Simulation summary

| Crystal | Symmetry | System | Functional | Remark | Result |
|---|---|---|---|---|---|
| Ag3 Nb1 S3 Se1 | R3m | - | DFT-PBEsol | - | orientationally averaged effective hole mass (harmonic average) 0.676 m_e; Hill shear modulus 14.20 GPa; E_VRH 36.62 GPa; elastic constant C11 48.29 GPa; elastic constant C12 18.00 GPa |
| Pb3CdS4 | Pmmm | - | DFT (r2SCAN) | - | orientationally averaged effective hole mass (harmonic average) 0.119 m_e |
| Ge1 S4 Se4 Si3 | P1 | - | HSE06+D3(BJ) | doubtful | orientationally averaged effective hole mass (harmonic average) 1.111 m_e |
| Al1 Ga1 Hg1 Se2 Te2 | C2 | - | rMS-RPBEl | - | orientationally averaged effective hole mass (harmonic average) 0.327 m_e; formation energy referenced to the I-4 phases of HgGaAlTe4 and HgGaAlSe4 6.403 meV/atom |
| Cl1 Li1 O4 | I-42m | - | DFT (r2SCAN) | doubtful | orientationally averaged effective hole mass (harmonic average) 4.446 m_e |
| Be1 Cd3 S3 Te1 | R3m | - | DFT (r2SCAN) | doubtful | orientationally averaged effective hole mass (harmonic average) 0.490 m_e |
| silver lanthanum telluride (AgLaTe2) | R-3m | - | SCAN+rVV10 | - | orientationally averaged effective hole mass (harmonic average) 0.501 m_e |
| As1 B4 P2 Sb1 | Pmm2 | - | AM05 | - | orientationally averaged effective hole mass (harmonic average) 0.263 m_e |
| Ge3 O8 Pb1 | Cmmm | - | HLE17 | - | orientationally averaged effective hole mass (harmonic average) 1.857 m_e |
| Ga5P3Se3 | Pmm2 | - | SCAN+rVV10 | - | orientationally averaged effective hole mass (harmonic average) 0.577 m_e |
| K2Ba2GaBO6 | Cm | - | DFT (r2SCAN) | doubtful | orientationally averaged effective hole mass (harmonic average) 5.129 m_e |
| Ca2TiO4 | Pbam | - | DFT-PBEsol | - | orientationally averaged effective hole mass (harmonic average) 1.212 m_e; Hill shear modulus 77.40 GPa; E_VRH 196.2 GPa; Poisson's ratio from the Hill-averaged bulk and shear moduli 0.267; longitudinal sound speed in the polycrystalline material 7.978 km s⁻¹ |
| Br1 Cd4 Cl7 | Pm | - | rVV10 | doubtful | orientationally averaged effective hole mass (harmonic average) 1.310 m_e |
| In1 O8 Sb1 V2 | P2 | - | DFT (r2SCAN) | doubtful | orientationally averaged effective hole mass (harmonic average) 1.597 m_e |
| Ge1 Mg1 O4 Sn2 | I4mm | - | optB88-vdW | doubtful | orientationally averaged effective hole mass (harmonic average) 2.293 m_e |
| Cs3 F1 H2 | P-3m1 | - | DFT-PBEsol | - | orientationally averaged effective hole mass (harmonic average) 1.413 m_e; Hill shear modulus 8.45 GPa; E_VRH 21.08 GPa; elastic constant C11 24.35 GPa; elastic constant C12 7.54 GPa |
| barium calcium lead selenide (Ba2CaPbSe4) | P2/m | - | LDA (VWN) | doubtful | orientationally averaged effective hole mass (harmonic average) 0.602 m_e |
| Mg2HgZn5S8 | P3m1 | - | DFT-PBEsol | - | orientationally averaged effective hole mass (harmonic average) 0.518 m_e; Hill shear modulus 24.94 GPa; E_VRH 66.80 GPa; elastic constant C11 104.2 GPa; elastic constant C12 53.23 GPa |
| Sr3Mg2Cu2As4 | P-3m1 | - | DFT (r2SCAN) | - | orientationally averaged effective hole mass (harmonic average) 0.157 m_e |
| Cu2 S1 Si1 Te3 Zn1 | Cm | - | DFT (r2SCAN) | - | orientationally averaged effective hole mass (harmonic average) 0.277 m_e |
| lithium scandium rhodium oxide (Li2ScRhO4) | P2/m | - | DFT-PBEsol | - | orientationally averaged effective hole mass (harmonic average) 1.957 m_e; Hill shear modulus 63.89 GPa; E_VRH 163.6 GPa; Poisson's ratio from the Hill-averaged bulk and shear moduli 0.281; longitudinal sound speed in the polycrystalline material 6.503 km s⁻¹ |
| KSr2AsO | P4/mmm | - | r2SCAN+rVV10 | - | orientationally averaged effective hole mass (harmonic average) 0.332 m_e |
| H2 La1 O2 Y1 | P-4m2 | superlattice, 1/1 stacking | SG4 | - | orientationally averaged effective hole mass (harmonic average) 1.538 m_e; Hill shear modulus 65.61 GPa; E_VRH 166.6 GPa; Poisson's ratio from the Hill-averaged bulk and shear moduli 0.270; longitudinal sound speed in the polycrystalline material 6.182 km s⁻¹; isotropic aggregate VS 3.471 km s⁻¹ |
| strontium lead selenide (SrPb4Se5) | Immm | - | DFT (LDA) | - | orientationally averaged effective hole mass (harmonic average) 0.157 m_e |
| Cd4 S1 Se1 Te2 | P3m1 | - | OFR2 | - | orientationally averaged effective hole mass (harmonic average) 0.208 m_e |
| In4BiSb3S12 | Pm | - | r2SCAN+D3(BJ)-ATM | doubtful | orientationally averaged effective hole mass (harmonic average) 1.357 m_e |
| intermetallic Rb2CuBi | Cmcm | - | r2SCAN+SOC | - | orientationally averaged effective hole mass (harmonic average) 0.933 m_e |
| Al2 As2 In1 Sb1 | Cm | - | MN15-L | - | orientationally averaged effective hole mass (harmonic average) 0.230 m_e |
| magnesium lead oxide (MgPb3O4) | P-43m | - | GAM | - | orientationally averaged effective hole mass (harmonic average) 1.112 m_e |
| C8 Si7 Sn1 | R3m | - | DFT-PBEsol | - | orientationally averaged effective hole mass (harmonic average) 0.610 m_e |
| Cs2TlIrCl6 | Fm-3m | - | DFT-PBEsol | doubtful: two programs disagree under PBEsol | orientationally averaged effective hole mass (harmonic average) 2.696 m_e |
| magnesium lead mercury telluride (MgPb2HgTe4) | Pm | - | BLYP | - | orientationally averaged effective hole mass (harmonic average) 0.207 m_e |